DFT results

Q: What does RPBE give for TiMo6Al in Pm-3 (-3% uniaxial strain along [111])?
A: The density of states within about 0.2 eV of the Fermi energy is 0.721 states/eV per atom, the strain energy per atom is 8.572 meV atom⁻¹ and the stress along the uniaxial loading direction (positive for tension) is -5.796 GPa.

Q: What does r²SCAN give for Al8 Ca1 Y1 in Cmmm, No. 65 (remark: doubtful: it includes the strain energy of another functional's geometry)?
A: The formation energy from the elements is -0.23 eV/atom.

Task: estimate the MACE-MPA-0 (machine-learned potential) result for Pb4 Se7 Sn3 in R-3m, No. 166.
Answer: formation energy from the elements -0.51 eV/atom

Q: What does PBE give for AgAu7 in Fm-3m?
A: The bulk elastic modulus is 134 GPa.

Q: What does r²SCAN give for Zn4Ga2O7 in P63/mmc?
A: The computed band gap is 1.48 eV.

Q: What does PET-OMat-S (machine-learned potential) give for a sheet of GeBi2Te4 (+2% biaxial strain in its plane) (remark: without LO-TO splitting)?
A: The maximum zone-center phonon frequency (no LO-TO splitting) is 138 1/cm.

Q: What does PET-OMat-S (machine-learned potential) give for GeSi3C3Sn in P3m1 (remark: without LO-TO splitting)?
A: The maximum zone-center phonon frequency (no LO-TO splitting) is 796 1/cm.

Q: What does PET-OMat-S (machine-learned potential) give for Al1 Ba4 Sc1 Se10 Y2 in Cm, No. 8?
A: The lowest optical phonon frequency at Γ (imaginary shown as negative) is 32.50 1/cm.